| compound | case | functional | remark | 0 K dissociation energy [eV] |
|---|---|---|---|---|
| SiCl2(OH2)⁺ → H2O⁺ + SiCl2 (gas phase) | - | ωB97M-V//ωB97X-D3(BJ) | not checked against measurements | 4.68 |
| gas-phase fragmentation of the loose ion–neutral complex GaCl2(OH2)⁻ to Cl⁻ + GaCl(OH2) | - | ωB97M-V//ωB97X-D3(BJ) | not checked against measurements | 1.68 |
| gas-phase dissociation Si(SiMe3)Cl2⁻ → Si(SiMe3)Cl + Cl⁻ | - | ωB97M-V//ωB97X-D3(BJ) | not checked against measurements | 2.33 |
| gas-phase dissociation SnF4(C2H4)⁺ (in loosely held pieces) → SnF3(C2H4)⁺ + F | - | ωB97M-V//ωB97X-D3(BJ) | not checked against measurements | 2.45 |
| SeI2⁺ → SeI⁺ + I (gas phase) | - | ωB97M-V//ωB97X-D3(BJ) | not checked against measurements | 1.67 |
| gas-phase dissociation GaMe2Ph⁻ → GaMe2⁻ + Ph | - | ωB97M-V//ωB97X-D3(BJ) | not checked against measurements | 2.83 |
| gas-phase reaction HfFCl⁻ → HfCl⁻ + F | - | ωB97M-V//ωB97X-D3(BJ) | not checked against measurements | 7.59 |
| gas-phase dissociation MnO3Cl⁺ (rearranged) → MnO3⁺ (rearranged) + Cl | - | ωB97M-V//ωB97X-D3(BJ) | not checked against measurements; unsure, as CCSD(T) disagrees; the double hybrid and the other functionals disagree; spin-contaminated | 1.82 |
| gas-phase dissociation RhMeF⁺ → RhF + CH3⁺ | - | ωB97M-V//ωB97X-D3(BJ) | not checked against measurements | 2.88 |
| the gas-phase dissociation SiCl3(NSi2H6)⁻ → SiCl2(NSi2H6) + Cl⁻ | - | ωB97M-V//ωB97X-D3(BJ) | not checked against measurements | 1.78 |
| gas-phase fragmentation of the rearranged MoSF4⁺ cation to MoSF3⁺ and atomic fluorine | - | ωB97M-V//ωB97X-D3(BJ) | not checked against measurements; unsure, as CCSD(T) disagrees | 2.13 |
| the gas-phase dissociation MgFCl⁻ → MgCl⁻ + F | - | ωB97M-V//ωB97X-D3(BJ) | not checked against measurements | 5.16 |
| the gas-phase dissociation CCl4⁻ (much stretched) → CCl3 + Cl⁻ | - | ωB97M-V//ωB97X-D3(BJ) | not checked against measurements | 0.38 |
| gas-phase dissociation HfCp2(NH2)2⁻ → HfCp2(NH2) + NH2⁻ | - | ωB97M-V//ωB97X-D3(BJ) | not checked against measurements; more diffuse functions might bind the anion more; the ion is at best metastable | 2.39 |
| GeCl3⁻ + NC4H8 dissociation channel of gas-phase GeCl3(NC4H8)⁻ | ligand: pyrrolidino | ωB97M-V//ωB97X-D3(BJ) | not checked against measurements | 0.57 |
| dissociation of gaseous MoOCl2⁺ into MoOCl and Cl⁺ | - | ωB97M-V//ωB97X-D3(BJ) | not checked against measurements | 8.05 |
| dissociation of gaseous SiHFClI⁺ into SiHClI and F⁺ | - | ωB97M-V//ωB97X-D3(BJ) | not checked against measurements | 14.13 |
| gas-phase reaction MoO2S⁻ → MoO2⁻ + S | - | ωB97M-V//ωB97X-D3(BJ) | not checked against measurements | 5.46 |
| gas-phase dissociation Mo(NtBu)⁻ → Mo + NtBu⁻ | - | ωB97M-V//ωB97X-D3(BJ) | not checked against measurements; unsure, as CCSD(T) disagrees | 3.85 |
| the gas-phase dissociation Si(NMe2)3(OMe)⁺ → Si(NMe2)3⁺ + OCH3 | - | ωB97M-V//ωB97X-D3(BJ) | not checked against measurements | 2.71 |
| gas-phase dissociation IrCp(CO)(N2)⁻ (in loosely held pieces) → Ir(CO)(N2) + Cp⁻ | - | ωB97M-V//ωB97X-D3(BJ) | not checked against measurements | 1.92 |
| gas-phase dissociation Ru(CO)3(tBu-dad)⁺ → Ru(CO)3⁺ + tBu-dad | tBu-dad: 1,4-di-tert-butyl-1,4-diazabutadiene | ωB97M-V//ωB97X-D3(BJ) | not checked against measurements; far from the other functionals | 3.75 |
| gas-phase dissociation ZrF4(PMe3)⁻ → ZrF3(PMe3) + F⁻ | - | ωB97M-V//ωB97X-D3(BJ) | not checked against measurements; the ion is at best metastable; a dipole-bound anion wouldn't show in this basis | 3.34 |
| the gas-phase dissociation Ta(OEt)2⁻ → Ta(OEt)⁻ + OEt | - | ωB97M-V//ωB97X-D3(BJ) | not checked against measurements; a ground state's spin is unsure; a structure keeps a stray imaginary mode | 5.39 |